{"compound": "WZnGa2", "space_group": "I-4m2", "method": "DFT (LDA)", "average volume per atom [Å³/atom]": 14.1}
{"compound": "In5Sb3S", "space_group": "P63/mcm", "method": "PET-OMAD-S (machine-learned potential)", "average volume per atom [Å³/atom]": 25.8}